The band of the bend of CH bonded to two C and Hf (the 5th highest in wavenumber of 5 such; 3 modes per cell) at the reacting site before the step O-Hf(C5H5)(OH)2* + H2O → O-Hf(OH)3* + CpH (earlier: HfCp(NMe2)3 binds at O-H and loses NMe2 as HNMe2, then H2O replaces the grafted group's NMe2 with OH, releasing HNMe2 (twice)) on hydroxylated α-cristobalite SiO₂(101) (single silanols, 4.9 OH/nm²) (1.6 nm² surface cell) was studied in DFT-PBEsol (remark: not checked against measurements), where its per-cell infrared absorption intensity for light polarized normal to the surface equals 65 km/mol.